1. BCuS2 (No. 33): r2SCAN+rVV10 magnetic moment 0.00 Bohr magnetons per atom
2. Br4Sb (No. 65): r2SCAN+rVV10 magnetic moment 0.00 Bohr magnetons per atom
3. C3Cr2U2 (No. 12): PBEsol magnetic moment 0.00 Bohr magnetons per atom
4. La7Pt3 (P63mc): r²SCAN magnetic moment 0.00 Bohr magnetons per atom